Simulation summary

Al2GaBAs4 (Amm2) by PET-OMAD-S (machine-learned potential) -> G_H 41.46 GPa, polycrystalline Young's modulus (Hill) 105.2 GPa, Voigt-Reuss-Hill Poisson ratio ν_VRH 0.268, Vickers hardness (empirical model) 6.261 GPa, longitudinal sound velocity v_l (polycrystalline) 5.446 km s⁻¹, aggregate shear-wave velocity V_S 3.065 km s⁻¹
AuNiRuV (Pmmm) by PET-OMat-S (machine-learned potential) -> G_H 101.8 GPa, polycrystalline Young's modulus (Hill) 261.9 GPa, Voigt-Reuss-Hill Poisson ratio ν_VRH 0.286, longitudinal sound velocity v_l (polycrystalline) 5.244 km s⁻¹, aggregate shear-wave velocity V_S 2.872 km s⁻¹, θ_D from elastic constants 398.4 K
Zn2KRbP2 (P-3m1) by PET-OMat-S (machine-learned potential) -> G_H 24.24 GPa, polycrystalline Young's modulus (Hill) 59.38 GPa, C11 106.4 GPa, C12 31.33 GPa, C13 9.44 GPa, C33 45.95 GPa
CuVNb2 (Ama2) by SevenNet-0 (machine-learned potential) -> G_H 44.17 GPa, polycrystalline Young's modulus (Hill) 122.4 GPa, Voigt-Reuss-Hill Poisson ratio ν_VRH 0.385, longitudinal sound velocity v_l (polycrystalline) 5.456 km s⁻¹, aggregate shear-wave velocity V_S 2.358 km s⁻¹, θ_D from elastic constants 316.8 K
KCdTlCl6 (P312) by PET-MAD-S 1.6 (machine-learned potential) -> G_H 6.45 GPa, polycrystalline Young's modulus (Hill) 17.00 GPa, C11 35.45 GPa, C12 19.31 GPa, C13 10.88 GPa, C33 12.93 GPa
Ba4H4At3Cl (I4mm) by PET-MAD-S 1.6 (machine-learned potential) -> G_H 11.47 GPa, polycrystalline Young's modulus (Hill) 28.39 GPa, highest phonon frequency at q = 0 for the cell used in the calculation 934.1 cm^-1, mixing energy relative to BaHAt and BaHCl in the P4/nmm structure 24.28 meV/atom, Voigt-Reuss-Hill Poisson ratio ν_VRH 0.238, longitudinal sound velocity v_l (polycrystalline) 2.458 km s⁻¹
LiAuH2 (R-3m) by PET-MAD-S 1.6 (machine-learned potential) -> G_H 17.50 GPa, polycrystalline Young's modulus (Hill) 45.36 GPa, C11 56.31 GPa, C12 23.41 GPa, C13 21.61 GPa, C33 94.49 GPa
SrCa3Hg2Ge2 (P-4m2) by MACE-MPA-0 (machine-learned potential) -> G_H 25.08 GPa, polycrystalline Young's modulus (Hill) 61.26 GPa, highest phonon frequency at q = 0 for the cell used in the calculation 169.4 cm^-1, Voigt-Reuss-Hill Poisson ratio ν_VRH 0.221, longitudinal sound velocity v_l (polycrystalline) 3.468 km s⁻¹, aggregate shear-wave velocity V_S 2.074 km s⁻¹
ordered Sr0.75Ca0.25Br2 (I4/mmm) by SevenNet-0 (machine-learned potential) -> G_H 9.15 GPa, polycrystalline Young's modulus (Hill) 24.87 GPa, C11 58.40 GPa, C12 15.14 GPa, C13 15.02 GPa, C33 58.51 GPa
Zr2N2O (I4/mmm) by WC -> G_H 36.23 GPa, polycrystalline Young's modulus (Hill) 100.9 GPa, C11 187.8 GPa, C12 134.2 GPa, C13 128.6 GPa
CaTa2O6 (C2/m) by PET-OMAD-S (machine-learned potential) -> G_H 51.67 GPa, polycrystalline Young's modulus (Hill) 132.5 GPa, Voigt-Reuss-Hill Poisson ratio ν_VRH 0.282, longitudinal sound velocity v_l (polycrystalline) 5.032 km s⁻¹, aggregate shear-wave velocity V_S 2.772 km s⁻¹, θ_D from elastic constants 384.7 K
ZnPt2Sc3 (P4/mmm) by HSE06 -> G_H 56.07 GPa, polycrystalline Young's modulus (Hill) 144.4 GPa, C11 180.6 GPa, C12 96.23 GPa, C13 74.85 GPa, C33 170.0 GPa
Ni5SiAs (P4/mmm) by SevenNet-l3i5 (machine-learned potential) -> G_H 57.01 GPa, polycrystalline Young's modulus (Hill) 154.0 GPa, C11 238.3 GPa, C12 132.7 GPa, C13 153.7 GPa, C33 195.0 GPa
Nb2SrO6 (C2/m) by SevenNet-0 (machine-learned potential) -> G_H 37.43 GPa, polycrystalline Young's modulus (Hill) 96.70 GPa, Voigt-Reuss-Hill Poisson ratio ν_VRH 0.292, longitudinal sound velocity v_l (polycrystalline) 5.354 km s⁻¹, aggregate shear-wave velocity V_S 2.904 km s⁻¹, θ_D from elastic constants 388.1 K
Ga6As5N (P31m) by PET-OMAD-S (machine-learned potential) -> G_H 40.62 GPa, polycrystalline Young's modulus (Hill) 103.3 GPa, highest phonon frequency at q = 0 for the cell used in the calculation 521.8 cm^-1, mixing energy relative to GaN and GaAs in the P63mc structure 76.43 meV/atom, Voigt-Reuss-Hill Poisson ratio ν_VRH 0.272, Vickers hardness (empirical model) 6.134 GPa
FeGe2 (P42/mnm) by GGA-PBEsol -> G_H 64.24 GPa, polycrystalline Young's modulus (Hill) 165.6 GPa, C11 183.0 GPa, C12 156.2 GPa, C13 66.11 GPa, C33 236.6 GPa
Pb5Mg (P-62m) by SevenNet-0 (machine-learned potential) -> G_H 3.61 GPa, polycrystalline Young's modulus (Hill) 10.50 GPa, C11 43.89 GPa, C12 37.37 GPa, C13 34.15 GPa, C33 47.07 GPa
Bi2KRbF8 (C2/m) by PET-MAD-S 1.6 (machine-learned potential) -> G_H 23.18 GPa, polycrystalline Young's modulus (Hill) 60.14 GPa, Voigt-Reuss-Hill Poisson ratio ν_VRH 0.297, longitudinal sound velocity v_l (polycrystalline) 3.849 km s⁻¹, aggregate shear-wave velocity V_S 2.067 km s⁻¹, θ_D from elastic constants 263.6 K
Cs2SI4Br2 (I4/mmm) by PET-MAD-S 1.6 (machine-learned potential) -> G_H 6.16 GPa, polycrystalline Young's modulus (Hill) 15.57 GPa, C11 21.66 GPa, C12 4.53 GPa, C13 7.56 GPa, C33 16.60 GPa
MgSr3O (Pm-3m) by SevenNet-l3i5 (machine-learned potential) -> G_H 17.38 GPa, polycrystalline Young's modulus (Hill) 43.96 GPa, C11 50.73 GPa, C12 21.34 GPa, C44 19.44 GPa, Voigt-Reuss-Hill Poisson ratio ν_VRH 0.265
Zn4ScSr (Pmmm) by PET-OMat-S (machine-learned potential) -> G_H 26.26 GPa, polycrystalline Young's modulus (Hill) 66.64 GPa, Voigt-Reuss-Hill Poisson ratio ν_VRH 0.269, longitudinal sound velocity v_l (polycrystalline) 3.972 km s⁻¹, aggregate shear-wave velocity V_S 2.233 km s⁻¹, θ_D from elastic constants 269.3 K
In4AuCu (P4/mmm) by PET-OMAD-S (machine-learned potential) -> G_H 21.52 GPa, polycrystalline Young's modulus (Hill) 58.22 GPa, highest phonon frequency at q = 0 for the cell used in the calculation 164.7 cm^-1, mixing energy relative to AuIn2 and CuIn2 in the Fm-3m structure 5.075 meV/atom, Voigt-Reuss-Hill Poisson ratio ν_VRH 0.352, longitudinal sound velocity v_l (polycrystalline) 3.219 km s⁻¹
B3 ZnO by GGA-PBEsol -> G_H 38.85 GPa, polycrystalline Young's modulus (Hill) 107.0 GPa, C11 169.8 GPa, C12 132.9 GPa, C44 63.65 GPa, Voigt-Reuss-Hill Poisson ratio ν_VRH 0.377 [experiment: ZnO (P63mc): shear modulus = 45.5 GPa (single crystal, 298 K), Young's modulus = 124 GPa (298 K), Poisson's ratio = 0.35]
Rh5IrSi4 (C2/m) by MACE-MPA-0 (machine-learned potential) -> G_H 90.54 GPa, polycrystalline Young's modulus (Hill) 238.2 GPa, highest phonon frequency at q = 0 for the cell used in the calculation 403.3 cm^-1, mixing energy relative to Ir3Si2 and Rh3Si2 in the P-3m1 structure 2.209 meV/atom, Voigt-Reuss-Hill Poisson ratio ν_VRH 0.315, longitudinal sound velocity v_l (polycrystalline) 5.914 km s⁻¹